DFT results

When the elementary step CCHCHCC* + * → CHCHC* + C2* on Ru(10-15) is calculated with RPBE//rev-vdW-DF2, the activation barrier from the adsorbed reactant is 0.97 eV. When the reaction MoO2(C2H5)I* → MoO2I* + C2H5* on Mo(110) is calculated with r2SCAN+rVV10//rev-vdW-DF2 (remark: the same calculation in rev-vdW-DF2 missed its lab check), the activation barrier from the adsorbed reactant is 0.48 eV.